V4C3 (Cmmm, no. 65), neutral vacancy on the C sublattice (v_C) (site 2 of 2), 28 atoms/cell | r2SCAN | mean radial shift ⟨Δr⟩ of the defect's first neighbours (negative if inward): 0.065 Å | maximum displacement of a host atom from its unrelaxed position: 0.075 Å
Mg3CdSn2O8 (C2/m), neutral Mg vacancy (4-fold site), 28-atom cell | r2SCAN | mean radial shift ⟨Δr⟩ of the defect's first neighbours (negative if inward): 0.121 Å | maximum displacement of a host atom from its unrelaxed position: 0.157 Å
MgPbSSe (P-6m2, no. 187), neutral Se-on-Pb antisite defect (Se_Pb), 32 atoms/cell | r²SCAN+rVV10 | mean radial shift ⟨Δr⟩ of the defect's first neighbours (negative if inward): -0.017 Å | maximum displacement of a host atom from its unrelaxed position: 0.600 Å
Ti4MoAl3 (Cm, no. 8), neutral Mo-on-Al antisite defect (Mo_Al) (next to 4 Al, 2 Mo and 6 Ti), 32 atoms/cell | r2SCAN | mean radial shift ⟨Δr⟩ of the defect's first neighbours (negative if inward): -0.020 Å | maximum displacement of a host atom from its unrelaxed position: 0.095 Å
CoPtNi3 (I4mm, no. 107), neutral Co-on-Ni antisite defect (Co_Ni) (next to 4 Co and 8 Ni), 25 atoms/cell | PBEsol | mean radial shift ⟨Δr⟩ of the defect's first neighbours (negative if inward): -0.006 Å | maximum displacement of a host atom from its unrelaxed position: 0.013 Å
Sc2Mn3Al (R-3m), neutral Al vacancy, 24-atom cell | r2SCAN | mean radial shift ⟨Δr⟩ of the defect's first neighbours (negative if inward): -0.010 Å | maximum displacement of a host atom from its unrelaxed position: 0.082 Å
Cd5ZnSe6 (P1, no. 1), neutral vacancy on the Se sublattice (V_Se) (site 5 of 6), 24 atoms/cell | HSE06 | mean radial shift ⟨Δr⟩ of the defect's first neighbours (negative if inward): -0.225 Å | maximum displacement of a host atom from its unrelaxed position: 0.693 Å
Mg4La3Sc (P4/mmm, no. 123), neutral vacancy on the Mg sublattice (V_Mg) (9-fold site), 32 atoms/cell | r2SCAN | mean radial shift ⟨Δr⟩ of the defect's first neighbours (negative if inward): -0.110 Å | maximum displacement of a host atom from its unrelaxed position: 0.251 Å
MoCuAl2 (P4/mmm, no. 123), neutral vacancy on the Mo sublattice (V_Mo), 32 atoms/cell | r2SCAN | mean radial shift ⟨Δr⟩ of the defect's first neighbours (negative if inward): -0.029 Å | maximum displacement of a host atom from its unrelaxed position: 0.069 Å
Pb4S3Se (R-3m, no. 166), neutral Se-on-S antisite defect (Se_S) (site 2 of 2), 32 atoms/cell | r2SCAN | mean radial shift ⟨Δr⟩ of the defect's first neighbours (negative if inward): 0.049 Å | maximum displacement of a host atom from its unrelaxed position: 0.050 Å
Rh3Sn7 (Im-3m, no. 229), neutral vacancy on the Sn sublattice (V_Sn) (4-fold site), 40 atoms/cell | r2SCAN | mean radial shift ⟨Δr⟩ of the defect's first neighbours (negative if inward): 0.142 Å | maximum displacement of a host atom from its unrelaxed position: 0.206 Å
InAl5As6 (R3, no. 146), neutral vacancy on the As sublattice (V_As) (site 3 of 4), 24 atoms/cell | r2SCAN | mean radial shift ⟨Δr⟩ of the defect's first neighbours (negative if inward): -0.207 Å | maximum displacement of a host atom from its unrelaxed position: 0.269 Å
Ba6In2O (P21/c, no. 14), neutral vacancy on the O sublattice (V_O), 36 atoms/cell | r2SCAN | mean radial shift ⟨Δr⟩ of the defect's first neighbours (negative if inward): 0.179 Å | maximum displacement of a host atom from its unrelaxed position: 0.202 Å
V3Mn2Al2 (R-3m, no. 166), neutral vacancy on the Al sublattice (v_Al), 28 atoms/cell | r2SCAN (remark: doubtful: the result may have an error that comes from the set-up or the analysis) | mean radial shift ⟨Δr⟩ of the defect's first neighbours (negative if inward): -0.042 Å
IrBiSb (P-1), neutral Ir-on-Sb antisite, 36-atom cell | HSE06 | mean radial shift ⟨Δr⟩ of the defect's first neighbours (negative if inward): -0.097 Å | maximum displacement of a host atom from its unrelaxed position: 0.136 Å
Cd3ZnS3Se (Amm2, no. 38), neutral S-on-Se antisite defect (S_Se), 32 atoms/cell | HSE06 | mean radial shift ⟨Δr⟩ of the defect's first neighbours (negative if inward): -0.082 Å | maximum displacement of a host atom from its unrelaxed position: 0.091 Å
Cd3Hg2Te5 (Cm, no. 8), neutral vacancy on the Te sublattice (V_Te) (next to 3 Cd and 1 Hg), 30 atoms/cell | HSE06 | mean radial shift ⟨Δr⟩ of the defect's first neighbours (negative if inward): -0.166 Å | maximum displacement of a host atom from its unrelaxed position: 2.274 Å
NbS2F2 (P-1, no. 2), neutral vacancy on the F sublattice (V_F) (site 1 of 2), 30 atoms/cell | r²SCAN+D3(BJ) | mean radial shift ⟨Δr⟩ of the defect's first neighbours (negative if inward): -0.048 Å | maximum displacement of a host atom from its unrelaxed position: 0.691 Å
Zn6S5Se (C222, no. 21), neutral vacancy on the S sublattice (V_S) (site 3 of 3), 24 atoms/cell | HSE06 | mean radial shift ⟨Δr⟩ of the defect's first neighbours (negative if inward): -0.087 Å | maximum displacement of a host atom from its unrelaxed position: 0.657 Å
Ti4GeSi (P4/mcc, no. 124), neutral vacancy on the Ge sublattice (V_Ge), 24 atoms/cell | r2SCAN | mean radial shift ⟨Δr⟩ of the defect's first neighbours (negative if inward): -0.024 Å | maximum displacement of a host atom from its unrelaxed position: 0.117 Å
Cd7S4Se3 (R3m, no. 160), neutral vacancy on the Cd sublattice (V_Cd) (site 3 of 7), 42 atoms/cell | PBEsol | mean radial shift ⟨Δr⟩ of the defect's first neighbours (negative if inward): -0.119 Å | maximum displacement of a host atom from its unrelaxed position: 0.322 Å
La3Au8Al3 (P-1), neutral Au vacancy (site 3 of 4), 28-atom cell | r2SCAN (remark: doubtful: the result may have an error that comes from the set-up or the analysis) | mean radial shift ⟨Δr⟩ of the defect's first neighbours (negative if inward): -0.015 Å
ScPtPdNi (Pmmm, no. 47), neutral vacancy on the Ni sublattice (V_Ni), 32 atoms/cell | r2SCAN | mean radial shift ⟨Δr⟩ of the defect's first neighbours (negative if inward): -0.005 Å | maximum displacement of a host atom from its unrelaxed position: 0.059 Å
Y2SiSe (P4/mmm, no. 123), neutral vacancy on the Y sublattice (V_Y) (next to 4 Se and 2 Si), 32 atoms/cell | r2SCAN | mean radial shift ⟨Δr⟩ of the defect's first neighbours (negative if inward): 0.043 Å | maximum displacement of a host atom from its unrelaxed position: 0.095 Å